DFT results

At the hybrid DFT (HSE06) level, the Pd-Cu-Au compound Pd3Cu3Au2 (Cmmm, orthorhombic) (remark: doubtful: it includes the strain energy of another functional's geometry) shows an energy of mixing from Pd3Cu5 and Pd3Au5 in the Cmmm structure of -21.04 meV/atom.